First-principles data

At the ωB97X-D3(BJ) level, the gas-phase abstraction Mo(PhEt)2 + OH → Mo(cyclo[C(CHCH3)CHCHCHCHCH])(PhEt) + H2O (PhEt: ethylbenzene) shows a Hirshfeld charge of Mo in the first product of 0.27 e, a newly formed O–H bond distance in product 2 of 0.96 Å, an O–H Mayer bond order in the second product (new bond) of 1.00 and a Hirshfeld charge on O in the second product of -0.33 e. At the rev-vdW-DF2//r²SCAN+rVV10 level, tricarbonyl(1,3-cyclohexadiene)ruthenium adsorbed on a full inhibitor layer of acetic acid (bound by AcOH → C2H3O2* + ½ H2; 5.6 per nm²) on bare TiN(100) (1.78 nm² cell) (remark: not checked against measurements; its electronic state is in doubt) shows a molecular adsorption energy (negative if bound) of -0.29 eV. At the r²SCAN level, an In atom (bonded to 6 O; 3.42 Å from the defect) at an O vacancy holding one H (charge -1; as H on metal; the missing O was bonded to 3 In and 1 Zn; nearest metals In at 1.8 Å, In at 2.0 Å, Zn at 2.1 Å, In at 3.2 Å and In at 3.4 Å) in amorphous In-Zn oxide (In:Zn = 2:1) (remark: not checked against measurements; a learned potential made the glass; it may ionize in a larger cell; metals trap two of the electrons, and in HSE06 such forms are almost never as stable as charge +1; includes a lasting rearrangement of the glass; without the cell's charged background, about 0.2 eV higher per unit of positive charge; with the core hole its sign may differ) shows an In 1s BE shift (initial state only) vs. mean In BE of the defect-free film of -0.01 eV and an In 1s binding energy shift in the initial-state approximation, relative to the same atom without the defect of -0.05 eV. At the harmonic transition-state theory on rev-vdW-DF2 level, the reaction Ru(hfac)* → Ru* + hfac* on Ru(0001) (hfac: hexafluoroacetylacetonate) (remark: this method missed its lab check on barriers; an earlier saddle may be higher) shows a lg(k_fwd/s⁻¹) at 200 °C of 10.6, a lg(k_fwd/s⁻¹) at 300 °C of 11.0, a lg(k_fwd/s⁻¹) at 400 °C of 11.3 and a log10 kb (s⁻¹ per site, unit coverages) at 300 °C of 9.4. At the ωB97M-V//PBE0-D3(BJ) level, the gas-phase reaction Hf(NMe2)3(OMe) → Hf(NMe2)2(OMe) + NMe2 (remark: not checked against measurements) shows a bond dissociation enthalpy (BDE) at 298 K of 389.3 kJ/mol, a reaction Gibbs energy, ΔrG, at T = 298 K and p = 1 bar of 330 kJ/mol, a reaction Gibbs energy, ΔrG, at T = 500 K and p = 1 bar of 289 kJ/mol and a reaction Gibbs energy, ΔrG, at T = 700 K and p = 1 bar of 248 kJ/mol. According to rev-vdW-DF2, an ordered monolayer of the phosphonic acid C12H27O3P (R-PO(OH)2 → RPO3H* + H*, R = dodecyl, H* on a surface anion) on bare wurtzite ZnO(10-10) (Γ = 2.39 molecules nm⁻², 2/cell) (remark: this kind of calculation missed its lab check; such changes were mostly too negative) has a work function change upon coating (vacuum level shift, no band bending) of -0.47 eV. At the r²SCAN level, N_O in amorphous In-Ga oxide (In:Ga = 1:5) (at an O site with original bond lengths of 1.82 and 1.85 Å (Ga–O) and 2.13 Å (In–O)) (remark: a learned potential made the glass; not checked against measurements, and a related check on crystals missed; a single hole may be bound too weakly; one site in one model) shows a donor level (+/0) below Ec of 1.43 eV, an acceptor level (0/−) below Ec of 0.76 eV, a donor level (+/0) above Ev of 0.49 eV and an acceptor level (0/−) above Ev of 1.16 eV. At the r²SCAN level, a free-standing 1.07 nm thick (111) film of NiAl (space group Pm-3m) (13-atomic-layer slab, Al termination on both surfaces, ordered N overlayer adsorbed on the upper one at a coverage of 7.1 atoms/nm²) shows a N(EF) per atom of the conductor of 0.445 states/(eV atom). At the r²SCAN+rVV10 level, ZnMe2 adsorbed on amorphous SiO2 with 4.1 OH per nm² (coverage 0.69 per nm², intact) (remark: one small patch, and a learned potential made the glass; the surface is metastable, as it has a lower form) shows an E_def,surf of 0.13 eV, an adsorbate distortion energy of 0.02 eV, a ΔE_int of the deformed adsorbate and slab of -0.80 eV and an adsorption energy contribution from nonlocal vdW correlation of -0.35 eV. According to r²SCAN+rVV10, NH3 adsorbed on the hydroxylated monoclinic ZrO2 (-111) surface (4.5 bridging OH/nm²) (molecular adsorption, coverage 0.75 nm⁻²) (remark: a bond of the surface opens) has an E_def,surf of 0.29 eV, an adsorbate distortion energy of 0.01 eV, a ΔE_int of the deformed adsorbate and slab of -1.56 eV, an adsorption energy contribution from nonlocal vdW correlation of -0.14 eV, a ΔZPE_ads of 0.12 eV and a maximum harmonic frequency of the adsorbate of 3573 cm⁻¹. According to HSE, Y_La in hexagonal La2O3 (space group P-3m1) (spin state with total moment 0 μB for defect charge 0 and 1 μB for defect charge -1) (remark: from an extrapolated curve; such barriers missed their lab check, and real ones can be far lower) has a classical electron capture barrier at charge 0 from the configuration coordinate diagram of 0.15 eV and a Marcus activation energy for electron capture by the defect in charge state 0 of 0.17 eV. According to r²SCAN+rVV10, one HCl molecule on free-standing monolayer h-BN with a ten-atom hole (two fused rings) whose 8 rim atoms each carry one H (the relaxed defect's two sides differ, and one is called the upper, in its physisorption well on the way out below) has a calculated Γ-point band gap (94-atom sheet supercell) of 4.71 eV.